Simulation summary

Within r2SCAN+rVV10, SiAs$_{2}$S$_{5}$ (space group P$\bar{1}$, #2) is found to have a net magnetization of 0.00 μ_B/atom.